Computed values

Sr6ZrO8 (311) [Fm-3m] was studied in r2SCAN meta-GGA (remark: may be polar), where its surface energy equals 1.2 J/m2.